First-principles data

r²SCAN run on La3Se4 (I-43d) finished: theoretical density = 6.45 g/cm³, signed distance to the hull of all other phases (positive above) = 18 meV/atom, energy of cohesion = 5.43 eV per atom, density of states at the Fermi level = 0.97 per eV per atom